Calculated properties

r2SCAN gives SnGe3Si10 (space group R3m) a lattice constant a of 3.929 Å and a lattice constant c of 67.70 Å.
HSE06 predicts that LiAgAl₂S₄ (space group I4̄2m, No. 121) has a theoretical widest gap near the Fermi level of 3.468 eV and a theoretical gap between filled and empty levels of 3.468 eV.
HSE06 gives a neutral missing Mo atom (site 2 of 3) in Nb₆Mo₅Al (space group C2/m, No. 12) (24-atom supercell, referenced to the pure elements) (remark: doubtful: it includes the strain energy of another functional's geometry) a defect formation energy of 3.3 eV.
PBEsol+D3 predicts that KCdFCl₂ (space group P2₁/m, No. 11) (remark: doubtful) has a hole mass (harmonic mean over directions) of 1.481 m_e.
SevenNet-l3i5 (machine-learned potential) gives Fe4Pt3Pd2 (space group C2/m) (remark: doubtful: it relaxed to a cell whose proportions differ from the given one's by over 8%) a shear modulus (Hill average) of 59.46 GPa, a Young's modulus (Hill average) of 162.3 GPa, a Poisson's ratio (Hill average) of 0.365, a longitudinal speed of sound in a polycrystal of 4.555 km/s, a transverse speed of sound in a polycrystal of 2.100 km/s and an elastic Debye temperature of 292.4 K.
r2SCAN gives a TiPdGe(112̄0) slab (space group P6̄m2, No. 187) (4.3 Å thin film) a surface energy of 1.6 J/m².
PBEsol gives V substituting for Ta in Ba2HoTaO6 (space group Fm-3m) (1 in 4) a net spin moment of the cell of 16 μB and a largest spin moment on one atom of 3.855 μB.
HSE06 gives a (110) film of MgMnRhPt (with a thickness of about 9 Å) a density of states within about 0.2 eV of the Fermi level of 0.250 states/eV per atom, a spin polarisation near the Fermi level of -19.90 % and a largest spin moment on one atom of 4.395 μB.
HSEsol predicts that Ca incorporated on the Sr sublattice in Sr₃Ni₄Sb₄ (space group I4̄2m, No. 121) (1 out of 9) has a density of states within about 0.4 eV of the Fermi level of 0.395 states/eV per atom.
MS-PBEl gives HfTiFeIr (space group F-43m) a net moment of 0.2 μB per atom.
r²SCAN+rVV10 gives Ti₆Rh₇Al₁₆ (space group Fm3̄m, No. 225) a density of states within about 0.4 eV of the Fermi level of 0.531 states/eV per atom.
LDA predicts that a NiAl₂(100) slab (space group C2/m, No. 12) (12.8 Å thin film) has a theoretical band gap of 0.0 eV.
r2SCAN predicts that Ge substituting for P in Ga3Al3N4P2 (space group P-4m2) (1 in 8) has a substitution energy of 1.7 eV.
PBEsol gives a neutral Al-on-Ga antisite in Pd4GaAl3 (space group R3) (32-atom cell) a density of states within about 0.4 eV of the Fermi level of 0.273 states/eV per atom.
r²SCAN+rVV10 predicts that an Al₂MnWO₈(100) slab (space group Cmmm, No. 65) (9.3 Å thin film) (remark: doubtful: the cell isn't fully relaxed) has a surface energy of 2.5 J/m².
SevenNet-l3i5 (machine-learned potential) gives Ti₃Fe₂Ru₄Si₃ (space group Imm2, No. 44) a shear modulus (Hill average) of 53.01 GPa, a Young's modulus (Hill average) of 148.2 GPa, a highest zone-centre vibration of the computed cell of 326.2 cm⁻¹, an energy of mixing from TiFe2Si and TiRu2Si in the Fm-3m structure of 46.49 meV/atom, a Poisson's ratio (Hill average) of 0.398 and a longitudinal speed of sound in a polycrystal of 6.298 km/s.
HSE06 gives Lu incorporated on the Sc sublattice (site 3 of 3) in Sc₅AsTe₅ (space group C2/m, No. 12) (1 out of 20) a substitution energy of -0.1 eV.
optB88-vdW predicts that a Ti₃TaW₄(100) slab (space group Cmm2, No. 35) (6.3 Å thin film) (remark: doubtful: it includes the strain energy of another functional's geometry) has a surface energy of 3.0 J/m².
HSE06 predicts that AlPTe2Se2 (space group P1) has a lattice constant a of 6.167 Å, a lattice constant b of 6.202 Å, a lattice constant c of 6.334 Å, a density of 4.226 g/cm³, a mean distance to the nearest neighbour of 2.335 Å and a mean distance from Al to its 4 nearest neighbours of 2.526 Å.
r²SCAN+rVV10 gives Si incorporated on the O sublattice (site 1 of 2) in CaNi₄O₈ (space group R3̄m, No. 166) (1 out of 16) (remark: doubtful: a label or description may not fit the structure that was computed) a substitution energy of -4.4 eV.
r2SCAN predicts that an YNiGe₂(100) slab (space group Cmcm, No. 63) (4.0 Å thin film) has a mean distance to the nearest neighbour of 2.468 Å, a distance between the film's outermost nuclei of 2.719 Å and a shortest distance between two atoms of 2.339 Å.
HSE06 gives a BaSiTe₃(100) slab (space group P1̄, No. 2) (16.9 Å thin film) (remark: doubtful: it includes the strain energy of another functional's geometry) a surface energy of 0.1 J/m².
HSE12 predicts that a (11-20) film of CuIrS2 (about 14 Å thick (on the ordered crystal's own axes)) has a theoretical band gap of 1.4 eV.
HSE06 predicts that a neutral missing La atom (next to 4 Ga and 4 Zn) in La₃Zn₂Ga (space group Cmmm, No. 65) (24-atom supercell, referenced to the pure elements) (remark: doubtful: it includes the strain energy of another functional's geometry) has a defect formation energy of 1.5 eV.
PET-OMat-S (machine-learned potential) gives a neutral missing S atom (site 2 of 7) in In₂Sn₃S₇ (space group P2₁/m, No. 11) (48-atom supercell, referenced to the pure elements) a defect formation energy of 1.1 eV.
PBEsol+DMFT gives Ba₂Fe₂OSe₂F₂ (space group I4/mmm, No. 139) a largest lasting moment of a d shell in the paramagnet of 3.798 μB and a largest instantaneous moment of a d shell of 3.828 μB.
r2SCAN gives neutral interstitial O in ZrRu₂Sn (space group P4/mmm, No. 123) (32-atom supercell, referenced to the pure elements) a defect formation energy of -0.8 eV.
r2SCAN predicts that BaRh₂Ga₅ (space group C2/m, No. 12) has a volume of 20 Å³ per atom.
vdW-DF2 predicts that a Nb₈Ir(100) slab (space group I4/mmm, No. 139) (14.5 Å thin film) has a work function of 3.5 eV.
HSE06 gives a CaBi(101̄0) slab (space group P6₃/mmc, No. 194) (12.6 Å thin film) (remark: doubtful: it includes the strain energy of another functional's geometry) a surface energy of 0.5 J/m².
r2SCAN gives Pd incorporated on the W sublattice in Ba₂WO₅ (space group Pnma, No. 62) (1 out of 4) a net spin moment of the cell of 2 μB and a largest spin moment on one atom of 0.481 μB.
HSE06+D3(BJ) gives a sheet of ZrPt₄S₅Se₅ (space group Cm, No. 8) (2-layer slab) a theoretical smallest direct gap of 1.467 eV and a hole mass (harmonic mean over directions) of 0.802 m_e.